Simulation summary

Compound; Space group; Method; Magnetization M [μ_B/atom]
tetragonal Ba4 O12 Ti3 Zr1; I4mm; r²SCAN; 0.00
α-Pt2Si; -; LDA; 0.00